| Compound | Symmetry | Case | Functional | Remark | Log10 of C's tracer diffusion coefficient (or its upper limit) at 2000 K in the perfect crystal, in dynamics under a universal potential [cm²/s] |
|---|---|---|---|---|---|
| Ti7C6 | R-3 | element: C, temperature: 2000, vacancies: 0 | PET-MAD, by classical dynamics | an upper limit | -8.07 |